Simulation summary

Calculations on thermal ALD of Ru on Ru(10-15) from Ru(chd)(CO)3, then H2O (doses: 10 Pa for 2 s then 100 Pa for 10 s, with 5 s purges, chd: 1,3-cyclohexadiene) with a mean-field microkinetic model on optB88-vdW//rev-vdW-DF2 (worse than guessing on published processes) (remark: this model missed its lab check; every site acts as a step edge in the model; the precursor already loosens a ligand as it lands; the model has no sink for the precursor's carbon, so any that stays limits growth; no growth of Ru, with solid RuO2 favoured; that may be false, as this functional puts deposition too far uphill) yield a net Ru growth per cycle (100 °C) of 0.016 atoms/nm².